First-principles data

Formula  Symmetry  System  Method  Remark  Result
gaseous SiH(NHtBu)  -  name: (tert-butylamido)hydridosilicon  ωB97M-V//ωB97X-D3(BJ)  not checked against measurements  vertical ionisation energy (VIE) 8.37 eV; first adiabatic ionization energy 7.97 eV
the gas-phase reaction WO(OiPr)4 → W(O)H(OiPr)3 + Me2CO  -  -  transition-state theory on PBE0-D3(BJ)  not checked against measurements  log10 of the first-order rate coefficient at the high-pressure limit, in s⁻¹, at 200 °C -7.2; log10 of the first-order rate coefficient at the high-pressure limit, in s⁻¹, at 300 °C -3.6; log10 of the first-order rate coefficient at the high-pressure limit, in s⁻¹, at 400 °C -1.0
single Sb-for-Al substitution 4.4 Å under the mixed Al–Ir termination of IrAl(110)  -  -  rev-vdW-DF2  this method missed its lab check on pure metals  substitutional impurity formation energy (μ_Sb set by gaseous SbH3 minus 3/2 H2, μ_Al by bulk solid Al) 2.32 eV
transition structure for formation of NbH(CH3)3Cl and SiH3SiH2Cl via gas-phase ligand exchange of Nb(CH3)3Cl2 with Si2H6  -  on the singlet potential energy surface  ωB97X-D3(BJ)  -  imaginary frequency magnitude 149 cm⁻¹; length of the additional Nb-Si bond between the two reactants 3.21 Å; bond order (Mayer) of the additional Nb···Si bonding interaction between the reactants 0.22; Hirshfeld charge of the first reactant fragment 0.06 e
LaPt2Ge2  P4/nmm  relaxed using the r2SCAN functional  GGA-PBEsol  -  ballistic conductance per unit area across the (001) plane 0.263 ×10¹⁵ S/m²; ballistic conductance per unit area across the (100) plane 0.683 ×10¹⁵ S/m²; ballistic conductance per unit area across the (110) plane 0.674 ×10¹⁵ S/m²; ballistic conductance per unit area across the (101) plane 0.635 ×10¹⁵ S/m²; ballistic conductance per unit area across the (111) plane 0.647 ×10¹⁵ S/m²
the gas-phase reaction Ga(NEtMe)3 + H2S → Ga(NEtMe)2(SH) + HNEtMe  -  -  ωB97M(2)//PBE0-D3(BJ)  not checked against measurements  reaction enthalpy at 298 K -60.7 kJ mol⁻¹
a Si dangling bond (backed by two Ge and one Si) with added F near the interface of HfO2/SiO2 on Si0.75Ge0.25(001) strained to Si  -  0.6 Å into the Si0.75Ge0.25 from interface 4, the lower (001) face of Si0.75Ge0.25 against SiO2  r²SCAN  one site in one model; the site was built around H, so may be tight; a lower structure may be missing; not checked against measurements  energy of reaction for passivation, with the atomic chemical potential fixed by F2 molecules and EF at the centre of the Si0.75Ge0.25 band gap (negative if energy is released) -4.66 eV; passivation reaction energy (negative if exothermic) from HF, releasing 1/2 H2 (Fermi level at mid-gap of Si0.75Ge0.25) -1.85 eV
a-InGaZnO (In:Ga:Zn = 1:1:2)  -  O atom (bonded to 1 In, 1 Ga and 2 Zn; 3.11 Å from the defect) at interstitial H (charge -1; as H on metal; nearest metals Ga at 1.6 Å, Ga at 2.4 Å, In at 2.4 Å, Zn at 2.5 Å and Zn at 3.2 Å)  LAK on r²SCAN geometries  such values missed their lab check; a learned potential made the glass; usually not the lowest form at this charge  oxygen-17 quadrupolar coupling C_Q 3.41 MHz
indium phosphide  -  P_{i}, ground-state structure at each charge state q  HSE  -  relaxation volume ΔV_rel of the 0 charge state 23.1 Å³; biaxial strain coefficient of the defect formation energy ((001) plane, tensile positive), lowest value over all orientations, charge state 0 -106 meV/%; maximum dE_f/dε over defect orientations for biaxial tensile strain in the (001) plane, charge state 0 -67 meV/%; strain derivative of the defect formation energy for uniaxial stress along [110] (tensile strain positive), charge state 0, minimum over defect orientations -81 meV/%; strain derivative of the defect formation energy for uniaxial stress along [110] (tensile strain positive), charge state 0, maximum over defect orientations 4 meV/%
H2O on hydroxylated α-cristobalite SiO2(101) with 4.9 Q3 silanols per nm²  -  molecular adsorption, coverage 0.61 nm⁻²  RPA+rSE@PBEsol//r²SCAN+rVV10  the same calculation in CCSD(T)-corrected RPA+rSE missed its lab check  binding energy to the surface (negative if bound) -0.69 eV
the gas-phase ligand exchange CuCl + AlH(CH3)2 → CuH + Al(CH3)2Cl  -  -  transition-state theory with Eckart tunneling on ωB97M-V//ωB97X-D3(BJ)  not checked against measurements; in ωB97M-V at 300 °C it's limited by collisions, so only an upper bound; overstated, as the saddle lies below the reactants; the pair may be trapped as a complex  log10(k∞/k_coll) at 100 °C 0.0; log10(k∞/k_coll) at 200 °C 0.0; log10(k∞/k_coll) at 300 °C 0.0; log10(k∞/k_coll) at 400 °C 0.0
amorphous SiC:H dielectric whose H atomic fraction is 42% (represented by Si40C44H60)  -  one triplet O2 molecule, at the migration bottleneck of one glass model, centred 1.46 Å from the nearest atom before gas insertion, tightest contact 2.11 Å from guest O to host H  transition-state theory on r²SCAN+rVV10  not checked against measurements; the glass is a bond-switching model; the search can miss sites where the gas takes an electron or reacts; the gas is partly an ion, which semilocal DFT favours; another electronic state may be lower; uncertain by an order of magnitude or more; a real film may be far more permeable  log10 P at 25 °C for that cell (dilute-gas permeability P in mol/(m·s·Pa)) -42.2; log10 P at 200 °C for that cell (dilute-gas permeability P in mol/(m·s·Pa)) -32.3; log10 P at 400 °C for that cell (dilute-gas permeability P in mol/(m·s·Pa)) -27.3
reaction [Sb(OH)2(H2O)2]⁺ ⇌ [Sb(OH)3] + H2O + H⁺ in aqueous solution  -  -  DLPNO-CCSD(T)/CBS//B3LYP-D4 plus ωB97M-V/SMD solvation with no outer waters and a literature proton hydration energy  the same calculation in ωB97M-V/SMD missed its lab check; the method's mean absolute error on like measurements is 4.4 log units  dissociation constant (pKa, 25 °C) -5.2
a-InGaZnO (In:Ga:Zn = 3:2:1)  -  Ga atom (bonded to 4 O; 2.63 Å from the defect) at interstitial H (charge +1; as a hydroxyl; nearest metals In at 2.4 Å, In at 2.6 Å, Ga at 2.6 Å, Ga at 2.6 Å and Zn at 2.7 Å)  HSE06 on r²SCAN geometries  such values missed their lab check; a learned potential made the glass  quadrupole interaction constant C_Q of the ⁷¹Ga nucleus -17.0 MHz
Ru(0001) with adsorbed PH3  -  -  detailed balance with unit sticking on r²SCAN+rVV10//rev-vdW-DF2  the same calculation in rev-vdW-DF2 missed its lab check on binding energies; some starts fell apart, so it may be short-lived  log10 of the desorption rate constant in s⁻¹ at 200 °C -3.4; log10 of the desorption rate constant in s⁻¹ at 300 °C -0.2; log10 of the desorption rate constant in s⁻¹ at 400 °C 2.0
silicon  -  C_{i}, charge +1, spin 1/2, about C2v symmetry, nucleus: Si with 4 Si at 2.34 to 2.36 Å, 6.77 Å from the atom with the most spin, mean of 4 alike  DD-PBE0 on HSE06 geometries  the isotropic part lacks core polarization  Fermi-contact hyperfine coupling a for silicon-29 -3.82 MHz; anisotropic part b of the silicon-29 hyperfine interaction (where A∥ = a + 2b) -0.18 MHz
ethanethiol molecule adsorbed on the clean (10-10) surface of GaN  -  molecular adsorption, coverage 1.01 nm⁻²  r²SCAN+rVV10  at best metastable, as a reacted form is lower in r2SCAN+rVV10  q_ads (Bader, net) 0.13 e; shift in the local vacuum level above the surface upon adsorption -0.96 eV
non-crystalline InGaZnO4 carrying 6.9 OH per nm² of surface  -  C atom (bonded to H and 2 C, and to Ga of the surface) of intact adsorbed InCp, θ = 0.86 nm⁻²  PBEsol ΔSCF on r²SCAN+rVV10 geometries  its lab check passed, but had no case like this; one small patch, and a learned potential made the glass; the surface is metastable, as it has a lower form; partly dissociated, with a bond stretched by over 18%  C 1s BE (vs. E_vac of the adsorbate-free surface, one-point calibration to experiment) 288.67 eV
Ta4N3  I4/mmm  Ni migration by the interstitial mechanism, an ordered alloy  RPBE on r²SCAN geometries  not checked against measurements; a lower path may be missing  activation energy for migration within the (001) plane 3.95 eV; upper bound on the 3D migration barrier 4.04 eV; solution energy at the highest saddle point, relative to bulk Ni 6.29 eV
(110) silicon with a SiO2 overlayer  -  Si dangling bond (backed by three Si, a centre of the Pb family) near the interface, 0.9 Å from interface 2 on the Si side  HSE  one site in one model; this method failed its lab check  Fermi energy relative to the Si VBM at which charge states +1 and 0 are equally stable 0.16 eV; Fermi energy relative to the Si VBM at which charge states 0 and -1 are equally stable 1.13 eV
free-standing slab model of the anatase (I41/amd) TiO2 (001) surface containing 6 cation layers  -  2 by 2 cell, each surface having taken up 1 NH3 for every 57 Å²  r²SCAN+rVV10  not checked against measurements  mean d(M–NH2) for surface NH2 bonded to 2 cations 2.22 Å; mean QTAIM charge of surface NH2 with 2 nearest-neighbour cations -0.54 e; average bond length d of surface O atoms with 1 cation neighbor 1.67 Å; mean Bader charge on surface oxygen atoms coordinated to 1 cation -1.01 e; average bond length d_avg of surface O coordinated to 2 metal atoms 1.81 Å; average Bader charge of surface O_2c -1.10 e
a-InGaZnO (In:Ga:Zn = 2:1:1)  -  In atom (neighbours O at 2.05, 2.13, 2.19, 2.24 and 2.36 Å; H at 1.91 Å; nearest metal Ga at 3.06 Å; 1.91 Å from the defect) at an O vacancy holding two H (charge 0; as two H on metals; the missing O was bonded to 3 In and 1 Zn; nearest metals In at 2.0 Å, In at 2.2 Å, In at 2.3 Å, Zn at 3.1 Å and Ga at 3.6 Å)  LAK on r²SCAN geometries  such values missed their lab check, which had only other elements; a learned potential made the glass  ¹¹⁵In nuclear quadrupole coupling constant (C_Q) 234 MHz; electric field gradient asymmetry parameter 0.81
the gas-phase abstraction Pt(MeCp)(CH3)3 + H → Pt(MeCp)(CH2)(CH3)2 + H2  -  -  ωB97M-V//ωB97X-D3(BJ)  this method missed its lab check on transition metals' reaction enthalpies  enthalpy of reaction at 298 K -13.8 kJ mol⁻¹; reaction Gibbs energy ΔrG at 100 °C and 1 bar -21.9 kJ mol⁻¹; reaction Gibbs energy ΔrG at 200 °C and 1 bar -24.6 kJ mol⁻¹; reaction Gibbs energy ΔrG at 300 °C and 1 bar -27.4 kJ mol⁻¹; reaction Gibbs energy ΔrG at 400 °C and 1 bar -30.4 kJ mol⁻¹
interstitial H in amorphous In-Ga-Zn oxide (In:Ga:Zn = 1:1:4)  -  charge -1, as a hydroxyl whose O is bonded to Zn at 2.04 Å, Zn at 2.04 Å, Zn at 2.09 Å, with the next O 1.59 Å from H  r²SCAN  a learned potential made the glass; this method's wavenumbers just missed their lab check  harmonic wavenumber of the O–H stretching mode 2951 cm⁻¹; d(O–H) 1.002 Å; Bader atomic charge of H 0.62 e
wurtzite AlN  P63mc  B on Al's site next to a vacancy of Al, charge -2, spin 1/2, about C1 symmetry, nucleus: B with 4 N at 1.59 to 1.68 Å, part of the defect, 1.59 Å from the atom with the most spin  DD-PBE0 on HSE06 geometries  -  isotropic component of the boron-11 hyperfine interaction -23.1 MHz; A_dip(¹¹B) (A∥ = A_iso + 2A_dip) 2.77 MHz; boron-11 quadrupole coupling constant (QCC) 0.39 MHz; atomic spin population (Voronoi partitioning) -0.012 electrons
the gas-phase reaction Ba(hfac)2 → Ba(hfac) + hfac  -  hfac: hexafluoroacetylacetonato  a collision-limit estimate on PBE0-D3(BJ)  not checked against measurements  upper bound on log10(k∞/s⁻¹) at 200 °C -30.6; upper bound on log10(k∞/s⁻¹) at 300 °C -21.6; upper bound on log10(k∞/s⁻¹) at 400 °C -15.3
bimolecular surface reaction of MoOF4 and Si(CH3)3 adsorbates to MoOF3 and SiF(CH3)3 adsorbates on the (110) face of molybdenum  -  -  optB88-vdW//rev-vdW-DF2  this method puts whole depositions too far uphill  energy of reaction with all species adsorbed separately -0.20 eV
Al7BN8  Cm  Na on B's site, an ordered alloy  HSE  the host's gap may be too narrow  (+/0) CTL above the VBM 0.54 eV; (+/0) CTL below the CBM 4.52 eV; (0/-) CTL above the VBM 0.84 eV; (0/-) CTL below the CBM 4.21 eV; (-/2-) CTL above the VBM 1.28 eV; (-/2-) CTL below the CBM 3.77 eV
intermediate in the aqueous cleavage of the Si-Cl bond of SiH3-Cl by water  -  3 further explicit waters, in pure water, associative path; at this point: adduct  B3LYP-D4/C-PCM  -  distance between the central Si and the leaving Cl 2.343 Å; new-bond length d(Si–O) 1.943 Å; ∠(new ligand–central atom–leaving group) 177 deg
wurtzite GaN with Zn on 8.33% of the cation sites and Si on 8.33% of the cation sites  -  (0001) film at +2% biaxial strain, one quasi-random Ga40Zn4Si4N48 cell  r²SCAN+rVV10  not checked against measurements  kt^2 2.8 %
neutral Sn atom interacting with a neutral Ir atom in vacuum  -  b = 0 trajectory on the lowest electronic state found, as a function of relative translational energy  scalar-relativistic CCSD(T)  not checked against measurements; lacks spin-orbit coupling, which matters here  classical turning point at 1 eV 1.908 Å; classical turning point at 3 eV 1.850 Å; classical turning point at 10 eV 1.711 Å; classical turning point at 30 eV 1.513 Å; classical turning point at 100 eV 1.254 Å; classical turning point at 300 eV 1.004 Å
La_Hf + V_O complex at the (100)-plane 180° domain wall in Pca2₁ orthorhombic HfO2  -  with the tetragonal pattern reversed and the polar layers in register, charge +1, defect at (0, 0, 0) and (0.25, -0.25, -0.25) of the non-polar parent's cell, 3-fold O site, one defect per 51 Å² of wall, wall moving with oxygen crossing the cation plane  PBEsol on r²SCAN+rVV10 geometries  not checked against measurements  pristine-wall migration barrier for the same area of wall 0.103 eV